Calculated properties

V₂Zr₂C₃ in C2/m / DFT (r2SCAN) / shear modulus: 119 GPa / Young's modulus: 300 GPa / Poisson ratio: 0.26 / density: 6.11 g/cm³ / hydrostatic bulk modulus: 209 GPa / universal anisotropy index: 0.07
PtVTa₂ in Ama2 / DFT (r2SCAN) / shear modulus: 112 GPa / Young's modulus: 288 GPa / Poisson ratio: 0.29 / density: 15.6 g/cm³ / hydrostatic bulk modulus: 227 GPa / universal anisotropy index: 0.46
NbLu₃O₇ in P1̄ / DFT (r2SCAN) / shear modulus: 86.3 GPa / Young's modulus: 221 GPa / Poisson ratio: 0.28 / density: 8.69 g/cm³ / hydrostatic bulk modulus: 166 GPa / universal anisotropy index: 0.36
MnTeS in F4̄3m / DFT (r2SCAN) / shear modulus: 18.0 GPa / Young's modulus: 46.3 GPa / Poisson ratio: 0.28 / density: 5.13 g/cm³ / hydrostatic bulk modulus: 35.4 GPa / universal anisotropy index: 0.09
Au₃Pd₄Cr₂ in C2/m / DFT (r2SCAN) / shear modulus: 53.1 GPa / Young's modulus: 143 GPa / Poisson ratio: 0.35 / density: 13.1 g/cm³ / hydrostatic bulk modulus: 157 GPa / universal anisotropy index: 0.92
BiSb₃Se₆ in P2₁/m / r²SCAN+rVV10 / shear modulus: 9.7 GPa / Young's modulus: 26.3 GPa / Poisson ratio: 0.36 / density: 6.13 g/cm³ / hydrostatic bulk modulus: 27.8 GPa / universal anisotropy index: 7.5
Li2AuSb in F-43m / DFT (r2SCAN) / shear modulus: 25.2 GPa / Young's modulus: 66.5 GPa / Poisson ratio: 0.32 / density: 7.85 g/cm³ / hydrostatic bulk modulus: 60.9 GPa / universal anisotropy index: 5.8
CUBICON-type VNa₃P₃O₉N / r²SCAN+U / shear modulus: 27.6 GPa / Young's modulus: 71.6 GPa / Poisson ratio: 0.30 / density: 2.94 g/cm³ / hydrostatic bulk modulus: 58.7 GPa / universal anisotropy index: 1.5
Ag₃Tb₂RbTe₅ in Cmcm / r²SCAN+rVV10 / shear modulus: 19.6 GPa / Young's modulus: 50.0 GPa / Poisson ratio: 0.28 / density: 6.83 g/cm³ / hydrostatic bulk modulus: 36.9 GPa / universal anisotropy index: 0.29
C₃H₇MnNO₆ in Pna2₁ / r²SCAN+U+rVV10 / shear modulus: 12.1 GPa / Young's modulus: 32.1 GPa / Poisson ratio: 0.32 / density: 2.06 g/cm³ / hydrostatic bulk modulus: 30.0 GPa / universal anisotropy index: 0.23
Au₂Dy₅Sb in I4/mcm / DFT (r2SCAN) / shear modulus: 27.9 GPa / Young's modulus: 74.0 GPa / Poisson ratio: 0.33 / density: 10.5 g/cm³ / hydrostatic bulk modulus: 71.0 GPa / universal anisotropy index: 0.63
BaBiGaO4 in P21/m / DFT (r2SCAN) / shear modulus: 17.8 GPa / Young's modulus: 46.9 GPa / Poisson ratio: 0.31 / density: 6.30 g/cm³ / hydrostatic bulk modulus: 38.2 GPa / universal anisotropy index: 1.3
In₂Au₂Ag₃ in C2/m / DFT (r2SCAN) / shear modulus: 19.1 GPa / Young's modulus: 53.6 GPa / Poisson ratio: 0.40 / density: 12 g/cm³ / hydrostatic bulk modulus: 91.6 GPa / universal anisotropy index: 2.2
InZnNi₆ in P4/mmm / DFT (r2SCAN) / shear modulus: 74.0 GPa / Young's modulus: 195 GPa / Poisson ratio: 0.32 / density: 9.32 g/cm³ / hydrostatic bulk modulus: 182 GPa / universal anisotropy index: 1.6
Au₂SrTe₂ in P3̄m1 / r²SCAN+rVV10 / shear modulus: 16.2 GPa / Young's modulus: 43.2 GPa / Poisson ratio: 0.33 / density: 8.32 g/cm³ / hydrostatic bulk modulus: 32.2 GPa / universal anisotropy index: 3.6
DyAs in Fm3̄m / DFT (r2SCAN) / shear modulus: 59.5 GPa / Young's modulus: 144 GPa / Poisson ratio: 0.21 / density: 8.07 g/cm³ / hydrostatic bulk modulus: 83.8 GPa / universal anisotropy index: 0.50